DFT results

Y<sub>2</sub>AlGe<sub>3</sub> [#62], neutral V<sub>Y</sub>, Wyckoff 4c, x = 0.17, y = 0.25, z = 0.41, yttrium-rich by r²SCAN -> formation energy 2.86 eV